Computed values

Within DFT (LDA), SnTiPtSe6 (R3) (remark: doubtful: it relaxed to a cell whose proportions differ from the given one's by over 8%) is found to have a volume of 22 Å3/atom.
ordered Cd0.8Zn0.2Se0.2Te0.8 (I-4m2) (-0.75% biaxial strain in the (001) plane) was studied in Stillinger-Weber (force field) (remark: without LO-TO splitting), where its highest-frequency Γ mode without LO–TO splitting equals 262 cm-1.